DFT results

monoclinic In3GaTe2Se2 (space group Cm, no. 8) / PBE+D3(BJ) (remark: doubtful: the gap is so narrow that the bands may be inverted) / conduction-band effective mass: 0.08 m_e